Simulation summary

* amorphous Ga-Zn oxide (Ga:Zn = 1:1), O atom (bonded to 2 Ga and 1 Zn at 1.84 to 1.97 Å) (the lower in coupling of 2 such), defect-free, quenched sample 5: LAK on r²SCAN geometries (remark: such values missed their lab check; a learned potential made the glass) quadrupole coupling C_Q of ¹⁷O 4.47 MHz
* clean (1̄11) face of ZrO₂ in the monoclinic phase, N atom (bonded to N and O) of intact adsorbed N2O, coverage 0.75 × 10¹⁴ cm⁻²: r²SCAN on r²SCAN+rVV10 geometries (remark: less sure, as electrons probably drifted into a level that the hole pulls down) Bader charge of N (with the core hole, counting its charge) -0.37 e, adsorbate's gain of Bader electrons with the core hole (which overstates the charge transfer) 0.45
* aqueous-phase Si–C bond cleavage by H2O in Si(OH)₃-CH₂Si(OH)₃ (SiC or SiCO cluster model), model with 3 extra explicit waters, reacting associatively in pure water: PBE0-D3(BJ)/SMD//B3LYP-D4 (remark: this method missed its lab check) Gibbs energy of the reactant complex relative to the separated reactants (25 °C) 2.1 kJ/mol, Gibbs energy of the intermediate relative to the separated reactants (adduct, 25 °C) 95.4 kJ/mol, Gibbs energy of the second transition state relative to the separated reactants (Si-C breaks and 3 H transfers, 25 °C) 164.0 kJ/mol, Gibbs energy of the product complex relative to the separated reactants (25 °C) -75.1 kJ/mol
* gaseous SOF3, name: trifluorooxosulfur: binary-encounter-Bethe (BEB) theory on Hartree-Fock orbitals with an ωB97M-V threshold (remark: this method missed its lab check) peak total electron-impact ionization cross section 6.26 Å²
* bixbyite In₂O₃ (Ia3̄, #206), Si on the In site next to an In vacancy (Si_In–V_In), charge -2, C1 symmetry, local vibrational mode: the highest of 4, mainly a stretch of O-Si: r2SCAN share of the mode's kinetic energy (on an O 1.63 Å from the defect's Si) 0.61, share of the mode's kinetic energy (on the defect's Si) 0.34, share of the mode's kinetic energy (on an O 1.68 Å from the defect's Si) 0.02, angle of the motion from a ⟨111⟩ direction (for the defect's Si) 22 degrees
* gaseous tBu-dad, name: 1,4-di-tert-butyl-1,4-diazabutadiene: binary-encounter-Bethe (BEB) theory on G0W0 levels//ωB97X-D3(BJ) (remark: not checked against measurements) total electron-impact ionization cross section at 70 eV 31.9 Å², total electron-impact ionization cross section at 100 eV 31.1 Å², total electron-impact ionization cross section at 200 eV 24.6 Å², total electron-impact ionization cross section at 500 eV 14.4 Å², total electron-impact ionization cross section at 1000 eV 8.72 Å²
* hydroxylated wurtzite ZnO(0001), with 5.6 bridging OH per nm², surface O atom (bonded to H and 2 Zn; accepting an H bond from O; 0.1 Å above the adsorbate-free surface's top heavy atom) beside intact adsorbed SiH2I2, coverage 0.92 per nm²: r²SCAN on r²SCAN+rVV10 geometries (remark: the slab has an unscreened polarization field; at best metastable, as a reacted form is lower; a bond of the surface opens) Bader charge of O (ground state) -1.29 e, Bader charge of O (with the core hole, counting its charge) -0.82 e
* vitreous HfAl₂O₅, reaction Hf-O + HBr → Hf-Br + H-O of one molecule with one Hf-O bond, for cleavage of one 2.04 Å bond chosen for its low transition- and final-state energies, with attack on Hf bound to 7 O and the leaving O bridging 3 Hf at 99° and 111° to the cleaved bond: PBE0-D3(BJ) on r²SCAN+rVV10 geometries (remark: a learned potential made the glass) calculated gap of the cell at Γ (before the molecule comes) 6.58 eV